Q: What does HSE06@PBE give for CdMg2S4Zn (P4mm)?
A: The calculated band gap is 1.5 eV.

Q: What does PBEsol give for Ta3W5 (Pmmm)?
A: The calculated band gap is 0.0 eV.